Calculated properties

1. OH-terminated α-Al2O3(0001) with 15.3 bridging OH nm⁻², band of the O-H stretch of hydrogen-bonded OH bonded to two Al (the higher in wavenumber of 2 such; one mode per cell) at the reacting site before the step O-SiMe3* + ZnEt2 → O-ZnEt* + SiMe3Et (earlier: SiMe3(NMe2) binds at O-H and loses NMe2 as HNMe2), cell area 1.4 nm²: PBEsol (remark: such values missed their lab check in r2SCAN+rVV10) harmonic wavenumber 3674 1/cm
2. bare monoclinic HfO2(-111), N atom (bonded to 2 N, and to Hf of the surface) of intact adsorbed benzotriazole, coverage 0.76 per nm²: PBEsol ΔSCF on r2SCAN+rVV10 geometries (remark: not checked against measurements; at best metastable, as a reacted form is lower; less sure, as electrons probably drifted into a level that the hole pulls down) core-level N 1s binding-energy shift (relative to N bonded to 2 N in gaseous benzotriazole) 0.85 eV
3. H-decorated O vacancy near the interface of amorphous ZrO2 on amorphous Al2O3, at a depth of 1.9 Å in amorphous Al2O3 from interface 1: HSE06 (remark: one site in one model; shallow levels aren't counted; the passivant doesn't stay bonded at the defect; includes a wider rearrangement of the stack) stable charge state at the a-ZrO2 VBM 3 e, q at E_F = E_CBM of amorphous ZrO2 1 e
4. alpha-quartz silica (P3_221), Ge_Si-H_i associate, lowest-energy structure taken separately for each charge: HSE06 (remark: not checked against measurements) formation energy change ΔE_form at the VBM for defect charge +1 and a -1.5% hydrostatic change in cell volume 1 meV, formation energy change ΔE_form at the VBM for defect charge +1 and a +1.5% hydrostatic change in cell volume 4 meV, E_form(ε_biax = -2%) − E_form(ε_biax = 0), (001) plane, q = +1, E_F = E_V -6 meV, E_form(ε_biax = +2%) − E_form(ε_biax = 0), (001) plane, q = +1, E_F = E_V 24 meV, change in defect formation energy at -1% strain under uniaxial stress along [100] for charge state +1, most favorable orientation, Fermi level at the VBM -10 meV, change in defect formation energy at +1% strain under uniaxial stress along [100] for charge state +1, most favorable orientation, Fermi level at the VBM -1 meV
5. Ru(PF3)5_ads → Ru(PF3)4_ads + PF3_ads on the Ru(0001) slab (areal density of preadsorbed PF3 = 1.9 nm⁻²), surface cell area 1.59 nm²: rev-vdW-DF2 (remark: this method missed its lab check on clean surfaces' barriers; the saddle is mainly another motion than the bond's breaking; the clean surface's value is doubtful; further bonds break past the saddle) TS energy shift, covered minus clean surface, gas-referenced -0.20 eV
6. (110) face of silicon whose topmost atoms each carry a single hydrogen atom, reacted N2O (split into N2 (with no bond to the surface) and O (on Si)), θ = 0.80 nm⁻²: r2SCAN on r2SCAN+rVV10 geometries (remark: other products may be lower) vacuum level with the adsorbate relative to that of the adsorbate-free surface 0.10 eV
7. Mn segregated to the coincidence interface between Mo(110) and Ru(0001), one impurity atom per 1.05 nm², near-coincidence match of 15:16 surface cells, in-plane rotation 24.7°, misfit accommodated by straining the ruthenium 3% and 0.9%: r2SCAN (remark: not checked against measurements; an idealized interface, with no sites tried inside the Ru) free-surface segregation energy of a solute from a substitutional site in bulk Mo to the Mo fracture surface (negative if bound) -0.61 eV
8. bare GaN(10-10), reaction C3H8(g) → CH(CH3)2* + H* (dissociative adsorption; CH(CH3)2 goes to the Ga atom and H to the N atom) at two top atoms that face each other across a trough (bare Ga and bare N), 1.32 nm² surface cell: transition-state theory on rev-vdW-DF2//r2SCAN+rVV10 (remark: r2SCAN+rVV10 missed its lab check on barriers) log10(rate/s⁻¹) per free site from the gas at 1 Torr, 700 °C -0.3, log10(rate/s⁻¹) per free site from the gas at 1 Torr, 900 °C 0.2, log10(rate/s⁻¹) per free site from the gas at 1 Torr, 1100 °C 0.5, log10(k/s⁻¹) from the adsorbed state at 700 °C 8.6, log10(k/s⁻¹) from the adsorbed state at 900 °C 9.2, log10(k/s⁻¹) from the adsorbed state at 1100 °C 9.6